Calculated properties

* C24H12I4N2 [P-1]: r²SCAN+rVV10 m_e* 5.90 m0
* monoclinic MnS6Br2 [C2/m]: r²SCAN+rVV10 m_e* 0.81 m0
* monoclinic OsFrCl6 [C2/c]: r²SCAN+rVV10 m_e* 5.20 m0
* TlZnCrF6 [P312]: r²SCAN+U m_e* 2.50 m0
* SiF4 [I-43m]: r²SCAN+rVV10 m_e* 0.64 m0
* monoclinic CH4Co2O7P2 [C2/c]: r²SCAN+rVV10 m_e* 49.00 m0
* spinel Rh4FeCuS8 [F-43m]: r2SCAN m_e* 6.30 m0
* InGaAl2S6 [C2/c]: r2SCAN m_e* 0.37 m0